| Compound | System | Theory | Remark | E$_m$ for migration 10 Å away from the lowest-energy site [eV] |
|---|---|---|---|---|
| an extra Ru atom in amorphous Si3N4 | charge 0, mean over cells | DD-PBE0 on r²SCAN geometries | not checked against measurements; a learned potential made the glass; the guest binds to a flaw of the glass in some cells | 3.88 |
| a-SiOC with 9% C and no H, with a single Mo interstitial | charge state 0, averaged over cells | DFT-r2SCAN | not checked against measurements; the glass is a bond-switching model | 3.09 |